Computed values

Ga_Hf defect near the interface between amorphous HfO2 and the amorphous InGaZn4O7 beneath it, 6.1 Å into the amorphous HfO2 from interface 1, at a site bonded to 7 O by hybrid DFT (HSE06) (remark: one site in one model; shallow levels aren't counted; includes a wider rearrangement of the stack) → stable charge state at the a-InGaZn4O7 VBM 1 e, equilibrium charge state at E_F = E_C in a-InGaZn4O7 -1 e
O vacancy with added N near the amorphous Al2O3/amorphous InGaZn4O7 interface, 1.9 Å into the amorphous Al2O3 from interface 1 by hybrid DFT (HSE06) (remark: one site in one model; shallow levels aren't counted; includes a wider rearrangement of the stack) → stable charge state at the a-InGaZn4O7 VBM 4 e, equilibrium charge state at E_F = E_C in a-InGaZn4O7 -1 e